| crystal | system | theory | remark | final-state energy on the reaction path, measured from the unreacted neutral site and isolated HF [eV] |
|---|---|---|---|---|
| O vacancy in the near-interface region of SiO2 on strained Si0.5Ge0.5(001) (matched to Si) | 2.0 Å into the amorphous SiO2 from interface 1, total charge 0, reaction: Si-Si + HF → Si-F + H-Si | HSE06 hybrid DFT | one path at one site in one model; an end point may not be fully relaxed; the path dips below its end; the products have a lower arrangement; not checked against measurements | -0.54 |